Ga2CuLu [Cmcm], (112)-oriented surface by r²SCAN -> vacuum work function 4.08 eV
Mg15CaTe8S8 [C2], (20-3)-oriented surface by r²SCAN -> surface formation energy 0.48 J/m2
WTa6 [R-3] by r2SCAN+rVV10 -> ΔHf -0.02 eV atom⁻¹
HgSnB2O6 [R-3] by r2SCAN+rVV10 -> shear modulus G 43 GPa, Young's modulus (Y) 118 GPa
LaPdCuSi2 [I-4m2] by r²SCAN -> atomic volume 17.7 Å3/atom
sylvanite AuAgTe4, (010)-oriented surface by RPBE (remark: relaxed again to a volume 9% larger than its try's) -> ΔE_H (RPBE) 0.75 eV, OH adsorption energy (RPBE) 1.21 eV, DFT-RPBE adsorption energy of atomic hydrogen minus that of OH -0.46 eV
Ag2ZnIn2S5 [I-42d], elements: metals by r²SCAN -> lowest energy change on exchanging the positions of two dissimilar atoms 0.14 eV
AuMgSr [Pnma] by r²SCAN -> mass density 6.52 g/cm3, decomposition energy (negative if stable) -22 meV per atom, cohesive energy (E_coh) 2.93 eV atom⁻¹, DOS at the Fermi level 0.57 per eV per atom
TaSr2O3N [Immm] by r2SCAN+rVV10 -> calculated band-gap energy 1.04 eV
Sb2S3 [P21/c] by r2SCAN+rVV10 -> ΔHf -0.29 eV atom⁻¹ [experiment: Sb2S3 (violet): formation enthalpy -33.9 kcal/mol]
ordered Mg0.4375Hg0.5625O [C2/m], treated as non-magnetic by B3LYP -> calculated band-gap energy 3.02 eV
Mn13Al4Sb2Si2O28 [C2/m] by r2SCAN+U -> calculated band-gap energy 1.93 eV